DFT-LDA predicts that a nanosheet of IrAsI (+1.5% biaxial strain in its plane) has a density of states within about 0.2 eV of the Fermi level of 0.819 states/eV per atom, an energy relative to the unstrained cell of 4.248 meV/atom and a mean in-plane stress, positive in tension of 1.213 N/m.
rev-vdW-DF2 predicts that BiSbSeTe2 [Imm2] has a density of states within about 0.2 eV of the Fermi level of 0.630 states/eV per atom.
GGA-PBEsol gives HfCo$_2$ [Fd$\bar{3}$m] (-1.5% biaxial strain in the (001) plane) a density of states within about 0.2 eV of the Fermi level of 1.323 states/eV per atom, a spin polarisation near the Fermi level of -0.02 %, a largest spin moment on one atom of 0.237 μB, an energy relative to the unstrained cell of 6.705 meV/atom and a mean in-plane stress, positive in tension of -5.316 GPa.
r²SCAN predicts that PdNi5 [P-6m2] has a density of states within about 0.2 eV of the Fermi level of 1.318 states/eV per atom, a spin polarisation near the Fermi level of -75.15 % and a largest spin moment on one atom of 0.820 μB.